Calculated properties

Crystal & Symmetry & Case & Theory & Remark & Result \\
\hline
one Cd atom on free-standing monolayer 1H-MoSe2 with one Se vacancy in the upper face & - & at the transition state for passing through & r2SCAN+rVV10 & - & height relative to the layer mid-plane (negative below) -1.88 Å; Bader partial charge of cadmium 0.54 e; Cd magnetic moment (Hirshfeld) 0.07 μ_B; M$_{tot}$ 2 μ_B; shortest cadmium–selenium distance 2.38 Å; shortest cadmium–molybdenum distance 2.69 Å \\
(2×2) reconstruction of clean InAs(111)B & - & reaction GaCl(g) → GaCl* (adsorption of a growth species), A = 1.92 nm² per surface cell & r2SCAN+rVV10 & not checked against measurements; a bond of the slab itself opens & energy of the adsorbed system relative to the separated surface and adsorbate -0.98 eV \\
diamond cubic silicon & Fd$\bar{3}$m & Sn$_{Si}$–Te$_{Si}$ complex, total magnetization (μB): 0 for q = +2, 1 for q = +1 & DFT (r2SCAN) & depends on the cell's size & mass-weighted lattice relaxation ΔQ between the +2 and +1 charge states 0.76 amu^½ Å; largest single-atom relaxation between charge states +2 and +1 0.04 Å \\
prereaction complex for gas-phase formation of Al(CH$_{3}$)(OOH)Cl and CH$_{4}$ from Al(CH$_{3}$)$_{2}$Cl and H$_{2}$O$_{2}$ by protonolysis & - & total electron spin 0 & ωB97M-V//ωB97X-D3(BJ) & not checked against measurements & enthalpy relative to the separated reactants at 298 K -83.3 kJ mol⁻¹ \\
gaseous CoF(CO)3 & - & name: tricarbonylfluorocobalt & CCSD(T)//ωB97X-D3(BJ) & not checked against measurements; a ground state's spin is unsure; spin-contaminated & EA_adiab 1.81 eV \\
amorphous oxide with a metal composition of In:Ga:Zn = 3:2:1 & - & O atom (bonded to 2 In and 1 Ga; 3.76 Å from the defect) at interstitial H (charge +1; as a hydroxyl; nearest metals In at 2.5 Å, In at 2.5 Å, In at 2.6 Å, In at 3.1 Å and Ga at 3.3 Å) & DFT (r2SCAN) & such values missed their lab check; a learned potential made the glass & ¹⁷O quadrupole coupling constant (C_Q) 4.43 MHz; η$_{Q}$ 0.31 \\
SiF$_{2}$ adsorbate on Pt(111) & - & - & detailed balance with unit sticking on r2SCAN+rVV10//rev-vdW-DF2 & the same calculation in rev-vdW-DF2 missed its lab check on binding energies & log10 of the desorption rate constant in s⁻¹ at 200 °C -24.3; log10 of the desorption rate constant in s⁻¹ at 300 °C -17.2; log10 of the desorption rate constant in s⁻¹ at 400 °C -12.2 \\
gas-phase dissociative ionization e⁻ + Zr(SiMe3)(OMe)3 → Zr(OMe)3⁺ + SiMe3 + 2 e⁻ & - & - & PBE0-D3(BJ)//ωB97X-D3(BJ) & not checked against measurements & thermochemical threshold at 0 K 8.33 eV \\
oxygen vacancy near the a-HfO$_{2}$/a-SiO$_{2}$ interface (model 2) & - & 1.0 Å into the amorphous HfO2 from interface 1, total charge 0, reaction: the O vacancy + H2 → 2 H on its cations & RPBE & one path at one site in one model; the H2 is bound to the site; the start is hardly a minimum; not checked against measurements & initial-state energy on the reaction path, measured from the bare neutral site and isolated H$_{2}$ 0.93 eV \\
Ti_Si at the coincidence-site-lattice interface between Si-terminated CoSi$_{2}$(111) and bilayer graphene & - & substituting for Si 4.6 Å from the interface plane, one solute atom per 1.10 nm², matched at 3:7 surface cells, rotated by 10.9°, graphene strained by 0.1% and 0.1% & r2SCAN+rVV10 & not checked against measurements; an idealized interface, with no sites tried inside the graphene & segregation energy E$_{seg}$ (zero: solute substituting in bulk CoSi$_{2}$, negative: bound) -0.21 eV \\
single interstitial Ag atom in a-TiO$_{2}$ & - & ε$_{F}$ = E$_{g}$/2, referenced to the VBM & PBEsol on r2SCAN geometries & not checked against measurements; a learned potential made the glass & charge state with the lowest formation energy 1 e \\
Si(110)/SiO$_{2}$ system & - & Si dangling bond (backed by three Si, a centre of the Pb family) with added F near the interface, located in Si, interface 2 at a distance of 0.9 Å & DFT (r2SCAN) & one site in one model; the site was built around H, so may be tight; a lower structure may be missing; not checked against measurements & E$_{bind}$ (E$_{F}$ at Si VBM, relative to interstitial F at 7.8 Å depth in Si, positive = bound) 2.41 eV; binding energy E$_{B}$ (reference: F interstitial 7.8 Å into the Si, E$_{F}$ = (E$_{C}$ + E$_{V}$)/2 in Si, positive means bound) 2.79 eV; E$_{b}$ (relative to F_i at 7.8 Å depth in Si, E$_{F}$ = E$_{C}$ of Si, positive if bound) 2.79 eV \\
amorphous oxide with a metal composition of In:Ga:Zn = 2:1:3 & - & O atom (bonded to 1 In, 1 Ga and 2 Zn; 2.73 Å from the defect) at an O vacancy (charge 0; the missing O was bonded to 2 In and 1 Zn; nearest metals In at 2.0 Å, Zn at 2.3 Å, In at 2.6 Å, Zn at 2.6 Å and In at 3.0 Å) & DFT (r2SCAN) & not checked against measurements; a learned potential made the glass; it may ionize in a larger cell; with the core hole its sign may differ & initial-state ΔBE(O 1s) vs. the O mean in the defect-free film 0.71 eV; initial-state O 1s core-level binding energy shift relative to the same atom in the defect-free structure 0.22 eV \\
Cu$_{2}$Al$_{3}$ & P$\bar{3}$m1 & free-standing [2$\bar{1}$$\bar{1}$0] NW (diameter 1.16 nm), modeled as a periodic Al$_{18}$Cu$_{12}$ cell of 30 atoms & DFT (r2SCAN) & this method missed its lab check on elements' work functions; magnetic here, unlike the bulk, perhaps spuriously & Φ 4.30 eV \\
beta-gallium(III) oxide & - & Be$_{Ga}$–Zn$_{Ga}$ complex, ground-state structure at each charge state q & DD-r2SCAN & the pair may not be bound; its two charges lie on unlike sites or axes; not checked against measurements & (2−/−) level relative to the valence band maximum 2.67 eV; pressure coefficient of the (-1/-2) charge transition level with respect to the valence band edge 4 meV/GPa; pressure coefficient of E$_{C}$ − ε(-1/-2) 41 meV/GPa \\
amorphous SiO$_{2}$ with one OH group per six Si atoms (Si$_{36}$O$_{75}$H$_{6}$ model) & - & reaction Si-OH + HBr → Si-Br + H2O of one molecule with one Si-OH bond, at one 1.61 Å bond in a linkage with Si–O–H angle 125°, chosen for a low saddle-point energy, nearest neighbours 4 O for the attacked Si and 1 H plus 1 Si for the leaving O & r2SCAN on r2SCAN+rVV10 geometries & not checked against measurements; the glass is a bond-switching model & energy of the molecular precursor state relative to the gas-phase molecule plus the empty glass 0.14 eV \\